DFT results

| crystal | space group | system | theory | remark | result |
|---|---|---|---|---|---|
| Zr5Ge3 | P6_3/mcm | (0001)-oriented surface | RPBE | - | adsorption energy of H by RPBE -1.36 eV |
| MgV2O6 | C2/m | titanium substituting for vanadium | the study of a defect (r2SCAN, along one configuration coordinate) | - | width of the defect's emission band at half its height, at 300 K 0.61 eV; defect's Huang-Rhys factor 14.7 |
| Zr3Cu4Si6 | I4/mmm | interstitial H | DFT-r2SCAN | - | change of the cell's net moment with one H atom added 0.00 μB |
| Ag2ZnSiTe4 | I-4 | - | DFT-r2SCAN | - | shear modulus 17 GPa; Young's modulus 46 GPa |
| Cs2PbBi2 | Ibam | (1 0 0)-oriented surface | r2SCAN+rVV10 | - | surface energy 0.23 J/m² |
| Ca5Si2N6 | C2/m | - | DFT-HSE06 | - | theoretical least direct gap 3.76 eV |
| HfBi2 | P-3m1 | - | r2SCAN+D4 | - | density 11.44 g/cm³; states at Fermi level 0.353 per eV per atom |
| SrSiTeO6 | P312 | - | DFT-r2SCAN | - | depth of the self-trapped electron's level 2.25 eV; electron self-trapping energy 0.71 eV |
| Sb2Te3 | R-3m | - | the study of doping limits (r2SCAN+rVV10, against HSE06's band edges) | - | n-type doping limit below the conduction-band bottom 0.21 eV; p-type doping limit above the valence-band top -0.54 eV |
| CaMgBi | I4/mmm | - | r2SCAN+rVV10 | - | volume 27.9 Å³ per atom |
| Ba3Tl2O | Cmcm | - | r2SCAN+rVV10 | - | net moment 0.00 μB per atom |
| YMn2Ga5 | I4/mmm | - | DFT-r2SCAN | - | energy of formation -0.37 eV per atom |
| Sr2Pd2In | C2/c | - | DFT-r2SCAN | - | net moment 0.00 μB per atom |
| La2InO2 | I4/mmm | - | DFT-r2SCAN | - | energy of formation -2.66 eV per atom |
| ZrV4O12 | C2 | - | DFT-HSE06 | - | volume 15.2 Å³ per atom |
| Ti2AuBe2 | P4/mbm | (100) surface | DFT-PBEsol | - | work function 3.77 eV |
| Er2CoGa3 | P63/mmc | (11-21) surface | DFT-r2SCAN | - | surface energy 1.49 J/m² |
| Ac3Ag3Bi4 | I-43d | - | DFT-r2SCAN | - | energy of formation -0.77 eV per atom |
| LiPbF3 | R3c | (01-12)-oriented surface | DFT-r2SCAN | - | surface energy 0.51 J/m² |
| LaCo8Si5 | I4/mcm | (0 0 1)-oriented surface | DFT-r2SCAN | - | surface energy 2.00 J/m² |
| TiNbN2 | P4/mmm | Ge in dilute solid solution | DFT-r2SCAN | - | heat of solution of Ge on N's site 3.82 eV; heat of solution of Ge on N's site at saturation 4.28 eV; change of volume by one atom of Ge on N's site 13.3 Å³ |
| La2Pt6Al | R-3m | (0001) surface | DFT-r2SCAN | on (0001), with the saddle 0.65 eV below the gas | barrier to splitting gaseous H2S in r2SCAN 0.00 eV |
| Ba2Zn2(PO4)2(SeO3) | P2_1/c | - | an estimate of Ce³⁺'s light (r2SCAN+U ΔSCF and a learned potential's force constants) | - | estimated Stokes shift of Ce³⁺ 0.36 eV; estimated width of each of Ce³⁺'s two emission bands at 300 K 235 meV |
| Rb3GeTe3 | C2/c | - | r2SCAN+rVV10 | - | shear modulus 9 GPa; Young's modulus 23 GPa |